Ru(CH2)* → Ru* + CH2* on the Ru(0001) surface by r2SCAN+rVV10//rev-vdW-DF2 (remark: the same calculation in rev-vdW-DF2 missed its lab check) -> activation barrier relative to the adsorbed reactant 0.22 eV
the reaction SiF2I2* → SiFI2* + F* on Ni/Si-terminated NiSi(111) by RPBE//rev-vdW-DF2 (remark: only an estimate, as no saddle converged; the reactant is unbound in this method, so this means little) -> activation barrier relative to the adsorbed reactant 1.22 eV
reaction Ta(NH3)Cp(CO)2* → Ta(NH3)Cp(CO)* + CO* on N-terminated ε-TaN(10-11) by optB88-vdW//rev-vdW-DF2 (remark: the same calculation in rev-vdW-DF2 missed its lab check; a bond is so stretched that an adsorbate may be little more than its pieces; a pose with a barely broken bond is lower; the barrier may be far too high, as the path may not begin at the reactant's lowest pose; an earlier saddle may be higher) -> activation barrier relative to the adsorbed reactant 0.29 eV
the reaction N2H4* → NH2NH* + H* on Mo(110) precovered with 1.1 PhEt per nm², 1.75 nm² cell, PhEt: ethylbenzene by r2SCAN+rVV10//rev-vdW-DF2 (remark: the same calculation in rev-vdW-DF2 missed its lab check on clean surfaces' barriers) -> activation barrier relative to the adsorbed reactant 0.50 eV, E_TS − E(separately adsorbed products) 1.90 eV
the reaction CCHC(CHC)CHC* → CCHCCHC* + CHC* on Ni(111) by rev-vdW-DF2 (remark: this method missed its lab check) -> activation barrier relative to the adsorbed reactant 1.26 eV
bond cleavage in SiFCH3* yielding CH3* and SiF* on a hexagonal MoSi2(10-11) surface terminated by Si atoms by r2SCAN+rVV10//rev-vdW-DF2 (remark: the same calculation in rev-vdW-DF2 missed its lab check) -> activation barrier relative to the adsorbed reactant 1.11 eV
RuO2(ads) → RuO(ads) + O(ads) on Al-terminated RuAl(100) by rev-vdW-DF2 (remark: this method missed its lab check; an earlier saddle may be higher; only an estimate, as no saddle converged) -> activation barrier relative to the adsorbed reactant 0.55 eV, apparent activation barrier, referenced to the gas-phase reactant -5.77 eV
splitting of CHCCHC* into co-products CCHC* and CH* on the (111) face of rhodium by r2SCAN+rVV10//rev-vdW-DF2 (remark: the same calculation in rev-vdW-DF2 missed its lab check; a much lower path may exist; the slab's lower magnetic state isn't used) -> activation barrier relative to the adsorbed reactant 1.33 eV